DFT results

ZnAlSbSe in R3m, rhombohedral | Boltzmann equation in r²SCAN+rVV10 | off-diagonal share of the lattice thermal conductivity at 300 K from r2SCAN Boltzmann transport 0.82 % | r2SCAN Boltzmann-transport lattice thermal conductivity anisotropy (highest/lowest direction) at 300 K 1.10 | κ$_{lat}$ along the lowest-conductivity axis (T = 300 K, BTE, r²SCAN) 9.03 W/m-K | mean phonon Γ/ω at 300 K (r2SCAN BTE) 1.33 % | isotropically averaged lattice contribution to the thermal conductivity at 300 K (vdW-corrected r2SCAN) 9.34 W/m-K
Ti2HgN in P63/mmc | r2SCAN | theoretical density 9.10 g/cm^3 | energy above the convex hull of competing phases -34 meV atom⁻¹ | energy of cohesion 4.79 eV atom⁻¹ | total density of states (TDOS) at E$_{F}$ 0.46 per eV per atom
Ba$_{2}$GdWO$_{6}$ in Fm$\bar{3}$m, cubic | r2SCAN | average volume per atom 15.2 Å³ per atom
Ra$_{4}$Ir$_{2}$O$_{9}$ in P$\bar{3}$m1, trigonal | phonons alone in PBEsol, with the spins held in order, at 300 K | mean free path of conduction electrons at 300 K limited by lattice vibrations alone 3.8 nm | phonon-limited electrical resistivity at 300 K 106.01 μΩ cm
K$_{2}$SnP$_{2}$S$_{6}$ in P$\bar{3}$, trigonal | HSE06 with spin-orbit coupling where it matters | electron effective mass 0.33 m₀
Zr$_{2}$Co$_{2}$Pb in Cmmm, orthorhombic, (010) surface plane | r2SCAN | E$_{vac}$ − E$_{F}$ 4.37 eV
CsLi2BS3 in Pnma | r2SCAN | lattice thermal conductivity along the most conductive direction at 300 K (BTE, r2SCAN) 0.67 W/m-K
Cd$_{2}$OS in I$\bar{4}$2d, tetragonal | HSE06 | theoretical E$_{gap}$ 1.32 eV
CdIn$_{2}$S$_{4}$ in Fd$\bar{3}$m, cubic | phonons at Γ and the response to a field (r²SCAN+rVV10) | static relative permittivity supplied to AMSET 12.3 | effective energy of the polar optical phonons 37 meV
ScAlCO in R$\bar{3}$m, rhombohedral, temperature: 300 | r2SCAN | c-axis lattice thermal conductivity at 300 K from the Boltzmann transport equation with r2SCAN 16.80 W/m-K
Sc2BiO in P4/nmm | r2SCAN | clean-limit coherence length (r2SCAN) 2092 nm | r2SCAN London penetration depth λ$_{L}$ in the clean limit 71 nm | λ$_{ep}$⟨(ħω)²⟩ with the r²SCAN functional 251 meV² | logarithmic average phonon frequency ω$_{log}$ 18.0 meV
AuZn$_{2}$ in I4/mmm, tetragonal | r²SCAN, for the best-conducting or the mean polarisation | energy ħω_pl of the lowest plasma resonance (highest-conductivity or mean polarisation) 11.81 eV
BaWN$_{3}$ in P2$_{1}$/c, monoclinic | HSE06+D3 | average volume per atom 15.9 Å³ per atom
YCu$_{4}$P$_{3}$ in P4/nmm, tetragonal | G₀W₀@r²SCAN | hot-electron lifetime at 2 eV (G0W0) 11.9 fs | G₀W₀ IMFP for 2 eV electrons 4.8 nm | G₀W₀ IMFP for 5 eV electrons 1.3 nm | G0W0 hole lifetime at 2 eV 10.2 fs | hole IMFP at 2 eV (G0W0) 3.3 nm
Tb2SeS in R-3m | r2SCAN | G 43 GPa | Young's modulus E 113 GPa
Pb(C$_{3}$H$_{2}$O$_{2}$N$_{3}$)Br·H$_{2}$O in Pna2$_{1}$, orthorhombic | HSE06 | theoretical direct gap E$_{g}$^dir 4.42 eV | theoretical electronic band gap E$_{g}$ with SOC included 4.18 eV | theoretical density 3.47 g/cm^3 | energy above the convex hull of competing phases 130 meV atom⁻¹
Bi2In2Te5 in P-3m1 | r²SCAN+rVV10, from the optical spectrum | intraband plasma frequency 2.30 eV
BaGe$_{7}$N$_{10}$ in Pc, monoclinic | AMSET (on r²SCAN's bands) | μ$_{n}$ (photodiode) 36.9 cm²/(V s) | hole drift mobility in the photodiode 0.8 cm²/(V s)
CdGaSbTe in Pmn2$_{1}$, orthorhombic, temperature: 300, bands: hse06, carriers: electrons, doping: 19 | AMSET without the carriers' screening of phonons (r²SCAN's bands fitted to HSE06's, with spin-orbit coupling) | n-type Seebeck coefficient S (10¹⁹ cm⁻³, 300 K, AMSET) -53 μV/K | maximum n-type power factor at 300 K (AMSET) 6.3 μW/(cm K²) | maximum n-type power factor along the best axis at 300 K (AMSET) 6.8 μW/(cm K²) | AMSET n-type PF_best/PF_worst at 300 K and the optimal doping for the best axis 1.1 | maximum n-type thermoelectric figure of merit at 300 K for an assumed κ$_{L}$ 0.17
Hf$_{2}$Sb$_{3}$Te in Pnnm, orthorhombic, (310) surface plane | r²SCAN+rVV10 | E$_{surf}$ 0.81 J/m^2
Hg$_{5}$TeS$_{4}$ in P3m1, trigonal, (11$\bar{2}$0) surface plane | r²SCAN+rVV10 | E$_{surf}$ 0.22 J/m^2
Y$_{2}$MnFeO$_{6}$ in P2$_{1}$/c, monoclinic | r2SCAN | G 78 GPa | Young's modulus E 204 GPa
Mg3ZnS4 in P-43m | strained cells' levels (r²SCAN, without spin-orbit coupling) | electron deformation potential 3.3 eV
Ti$_{3}$SnC$_{2}$ MAX phase | r2SCAN | theoretical density 5.97 g/cm^3 | energy above the convex hull of competing phases -16 meV atom⁻¹ | energy of cohesion 6.30 eV atom⁻¹ | total density of states (TDOS) at E$_{F}$ 0.33 per eV per atom [experimental value: density = 5.95 g/cm³ (theoretical density from lattice parameters)]
InGeO$_{3}$ in P$\bar{3}$1m, trigonal | a fit to the RPA's screening (on r²SCAN's bands) | inverse screening length μ 1.32 Å⁻¹
Sn(SeO$_{3}$)$_{2}$ in P2$_{1}$/c, monoclinic, temperature: 300, grain: 50 | HSE06 | lattice thermal cond. κ$_{latt}$ ∥ c (T = 300 K, HSE06, Boltzmann eq.) 4.50 W/m-K | fraction of bulk lattice thermal conductivity retained at a grain size of 50 nm at 300 K (HSE06) 60.2 %
Ba3In3N5 in C2/c | HSE06 | theoretical direct gap E$_{g}$^dir 1.69 eV
Rb$_{4}$HfO$_{4}$ in P2$_{1}$/c, monoclinic | r2SCAN | G 13 GPa | Young's modulus E 34 GPa
BaGe2 in Pnma | HSE06 | min[E$_{CB2}$(k) − E$_{CB1}$(k)] for k near the CBM (HSE06, up to 5 eV) 0.00 eV
LuMoO4 in P-1 | r²SCAN+rVV10 | lowest zone-centre optical mode frequency 109 cm^-1 | highest zone-centre vibrational frequency including the LO shift 848 cm^-1
Mg$_{3}$SeS$_{2}$ in P$\bar{3}$m1, trigonal, temperature: 300 | derived from AMSET without the carriers' screening of phonons (r²SCAN's bands fitted to HSE06's, with spin-orbit coupling), and from the phonons' Boltzmann equation (r²SCAN) | peak p-type ZT at 900 K with the lattice thermal conductivity scaled from 300 K 0.152
MoTbO4Cl in C2/m | r²SCAN+rVV10 | average volume per atom 17.2 Å³ per atom